Calculated properties

NH2 adsorbed on Mo(321) precovered with 2.4 (Cp) per nm², 1.67 nm² cell / rev-vdW-DF2 (remark: this method missed its lab check on clean surfaces; the layer rearranges into a lower form than its reference) / formation energy (against NH3(g) and H2(g)): -1.39 eV
O vacancy defect near the interface of an amorphous SiO2 film with a β-Ga2O3(-201) substrate, 5.7 Å into the amorphous SiO2 from interface 1, at a site bonded to 2 Si, Fermi level at the VBM of β-Ga2O3, against O2 molecules / r²SCAN (remark: one site in one model; not converged with the cell's size; not checked against measurements) / formation energy (charge +2): 3.75 eV
Cl on O's site in amorphous Ga-Zn oxide (Ga:Zn = 5:1), at an O site originally bonded to Ga at 1.86 Å, Ga at 1.86 Å, Ga at 1.95 Å, Fermi level at the conduction band minimum, against ½Cl2 and ½O2 / HSE (remark: a learned potential made the glass; not checked against measurements; one site in one model; the ion has left its site, so it's more like an interstitial near a neutral vacancy) / formation energy (charge -1): 2.00 eV
CHCC/Rh(100) / r²SCAN+rVV10//rev-vdW-DF2 (remark: the same calculation in rev-vdW-DF2 missed its lab check) / formation energy (against CH4(g) and H2(g)): 4.03 eV
an O vacancy near the interface of orthorhombic Hf0.5Zr0.5O2(100) on amorphous Al2O3, 3.9 Å into the amorphous Al2O3 from interface 2, at a site bonded to 3 Al, Fermi level at the VBM of orthorhombic Hf0.5Zr0.5O2, against O2 molecules / HSE (remark: one site in one model; a nearby site is lower; a lower state of another sort isn't counted; includes a wider rearrangement of the stack; not converged with the cell's size; a lower structure may be missing; not checked against measurements) / formation energy (charge +2): -2.16 eV
CH2CCH adsorbed on Mo/Si-terminated tetragonal MoSi2(110) / RPBE//rev-vdW-DF2 (remark: the same calculation in rev-vdW-DF2 missed its lab check) / formation energy (against CH4(g) and H2(g)): 3.75 eV
missing Mo atom near the interface between an amorphous SiO2 overlayer and monolayer MoS2, 3.1 Å into the monolayer MoS2 from interface 2, at a site bonded to 6 S, Fermi level at the VBM of monolayer MoS2, against bcc Mo / HISS (remark: one site in one model; includes a wider rearrangement of the stack; the carrier is trapped on other atoms nearby; not converged with the cell's size; a hybrid's energy for a metal is a doubtful reference; not checked against measurements) / formation energy (charge 0): 7.84 eV
CH3CHOH adsorbed on Ru(0001) precovered with 1.3 hfac per nm², 1.59 nm² cell, hfac: hexafluoroacetylacetonate / optB88-vdW//rev-vdW-DF2 (remark: the same calculation in rev-vdW-DF2 missed its lab check on clean surfaces) / formation energy (against CH4(g), H2O(g) and H2(g)): 0.93 eV
CH2 adsorbed on Si-terminated PtSi(011) (axes b < a < c) precovered with 3.8 CH3 per nm², 1.58 nm² cell / RPBE//rev-vdW-DF2 (remark: the same calculation in rev-vdW-DF2 missed its lab check on clean surfaces) / formation energy (against CH4(g) and H2(g)): 1.33 eV
interstitial O2 molecule in a-GaZnO with Ga:Zn = 2:1, next to a void, where at charge 0 it settles as triplet-state O2, both O atoms lacking metal bonds, Fermi level at the bottom of the conduction band, O2 gas as the reference state / r²SCAN (remark: a learned potential made the glass; not checked against measurements, and a related check on crystals missed; without dispersion; one site in one model) / formation energy (charge 0): 0.11 eV / formation energy (charge -1): -0.12 eV / formation energy (charge -2): -0.65 eV
SiI adsorbed on the Co/Si termination of CoSi2(110) / rev-vdW-DF2 (remark: this method missed its lab check) / formation energy (against SiH4(g), HI(g) and H2(g)): -1.80 eV
interstitial O in amorphous In-Zn oxide (In:Zn = 2:1), at a site where it rests at charge 0 as a peroxide ion, with O bonded to In at 2.16 Å, In at 2.36 Å, In at 2.43 Å, In at 2.57 Å, and O bonded to In at 2.20 Å, In at 2.31 Å, Fermi level at the conduction band minimum, against ½O2 / DD-PBE0 (remark: a learned potential made the glass; not checked against measurements, and a related check on crystals missed; one site in one model) / formation energy (charge -2): -0.84 eV
H_i near the interfaces of the HfO2/SiO2/Si(001) stack, 1.4 Å into the amorphous SiO2 from interface 1, the upper (001) face of Si against SiO2, bonded to 2 Si at charge +1, bonded to 1 Si at charge -1, Fermi level at the VBM of Si, against H2 molecules / HSE (remark: one site in one model; its depth differs with its charge; not checked against measurements) / formation energy (charge +1): 0.53 eV
SiH3SiHSiH3 adsorbed on Si-terminated NbSi2(10-12) precovered with 6.5 Br per nm², 1.53 nm² cell / RPBE//rev-vdW-DF2 (remark: the same calculation in rev-vdW-DF2 missed its lab check on clean surfaces; the surface itself rearranges; the layer rearranges into a higher form than its reference, and a lower one may exist; an adsorbed state may be short-lived) / formation energy (against SiH4(g) and H2(g)): 1.44 eV / change in adsorption energy from the clean surface (positive if weaker): 1.99 eV
Hf on Si's site near the interface of SiO2 on Si(001) (model 3), 1.7 Å into the amorphous SiO2 from interface 2, at a site bonded to 4 O, Fermi level at the VBM of Si, against hcp Hf and Si / HISS (remark: one site in one model; a hybrid's energy for a metal is a doubtful reference; not checked against measurements) / formation energy (charge 0): -1.17 eV
Ni(CH3N(CH3)CH2CHN(CH3)CH3)Cl2 adsorbed on Ni/Si-terminated NiSi(010) (axes b < a < c) / RPBE//rev-vdW-DF2 (remark: the same calculation in rev-vdW-DF2 missed its lab check; some starts fell apart, so it may be short-lived; may include a sideways shift of the top layer, which this method favours) / formation energy (against Ni(s), CH4(g), NH3(g), HCl(g) and H2(g)): 6.60 eV